Simulation summary

| Formula | Space group | Functional | Result |
|---|---|---|---|
| Sr2NiPd4Ga3 | P-4m2 | DFT (r2SCAN) | bare intraband plasma frequency ħω_p 3.71 eV; lowest bare plasma energy over all polarisations 2.41 eV; lowest plasmon frequency 11.50 eV; Q_LSP (−ε′/ε″) at 633 nm 0.74; solar absorptivity of the opaque material 35 %; daylight transmission at 10 nm thickness 34 % |
| Co2HfGe | Fm-3m | DFT (r2SCAN) | bare intraband plasma frequency ħω_p 3.19 eV; lowest plasmon frequency 19.36 eV; solar absorptivity of the opaque material 55 %; daylight transmission at 10 nm thickness 16 %; average interband ε₂ between 800 and 2500 nm 7.3 |
| SrMgAl | Pnma | DFT (r2SCAN) | bare intraband plasma frequency ħω_p 2.99 eV; lowest bare plasma energy over all polarisations 2.39 eV; lowest plasmon frequency 10.77 eV; Q_LSP (−ε′/ε″) at 633 nm 0.62; solar absorptivity of the opaque material 39 %; daylight transmission at 10 nm thickness 30 % |
| Er2ReB6 | Pbam | DFT (r2SCAN) | bare intraband plasma frequency ħω_p 2.38 eV; lowest bare plasma energy over all polarisations 1.34 eV; lowest plasmon frequency 19.59 eV; solar absorptivity of the opaque material 56 %; daylight transmission at 10 nm thickness 32 %; width of the hyperbolic region 0.00 eV |